Calculated properties

Formula; System; Method; Remark; Result
the reaction SiH3Cl* → SiH3* + Cl* on Si-terminated CoSi2(111); -; RPBE//rev-vdW-DF2; -; energy of the transition state relative to the gas-phase reactant 1.14 eV
amorphous Ga2O3; "13 O atoms (those within 4 Å of the defect) at an O vacancy holding one H (charge +1; as H on metal; the missing O was bonded to 3 Ga; nearest metals Ga at 1.7 Å, Ga at 1.9 Å, Ga at 2.5 Å, Ga at 3.1 Å and Ga at 3.5 Å)"; r2SCAN; "not checked against measurements; a learned potential made the glass; without the cell's charged background, about 0.2 eV higher per unit of positive charge"; mean initial-state O 1s binding-energy shift (relative to the same atoms without the defect) 0.18 eV
one V atom on free-standing graphene with a four-atom hole (one C and its three neighbours) whose 6 rim atoms each carry one H; -; RPBE on r²SCAN+rVV10 geometries; "not checked against measurements; may not be converged; leaving the opening costs more"; barrier to pass through the sheet from where it lands 0.54 eV
parallel bilayer of H-WTe2 on H-MoTe2 in AbA CaC stacking; registry given bottom first, anions in caps, strained to a shared lattice constant a; r²SCAN+rVV10; not checked against measurements; "valence band maximum relative to the vacuum above (at K) -4.887 eV; share of the valence band maximum on layer 1 from the bottom 0.00 %; share of the valence band maximum on layer 2 from the bottom 100 %; conduction band minimum relative to the vacuum above (at K) -3.819 eV; share of the conduction band minimum on layer 1 from the bottom 100 %; share of the conduction band minimum on layer 2 from the bottom 0.00 %"
hexagonal wurtzite AlN containing boron on 16.7% of cation sites, arranged as whole columns along [0001]; zero stress, Al40B8N48 supercell, homogeneous polarization switching via the layered hexagonal phase; r²SCAN+rVV10; not checked against measurements; "switching barrier 390.9 meV per formula unit; energy of the reversed state relative to the start, with the dopants left in place 0.0 meV per formula unit"
reaction Ta(N(CH3)2)* → Ta(CH3NCH2)* + H* on N-terminated ε-TaN(10-11); -; RPBE//rev-vdW-DF2; the barrier may be too low, as DFT didn't follow the whole path; activation barrier from the adsorbed reactant 0.65 eV
zincblende InP; V_P defect, charge +2, spin 1/2, about C3v symmetry, nucleus: P with 4 In at 2.51 to 2.59 Å, 2.51 Å from the atom with the most spin, mean of 6 alike; DD-PBE0 on HSE06 geometries; this charge is never the stable one; net spin on the atom (in its Voronoi cell) 0.017 electrons
amorphous InGaZnO4; "Ga atom (bonded to 5 O; 3.89 Å from the defect) at an O vacancy holding one H (charge -1; as H on metal; the missing O was bonded to 1 In and 3 Zn; nearest metals In at 1.4 Å, Zn at 2.2 Å, Zn at 2.4 Å, Zn at 3.0 Å and In at 3.2 Å)"; HSE06 on r²SCAN geometries; "such values missed their lab check; a learned potential made the glass; metals trap two of the electrons, and in HSE06 such forms are almost never as stable as charge +1; includes a lasting rearrangement of the glass"; quadrupole coupling C_Q of ⁷¹Ga 10.1 MHz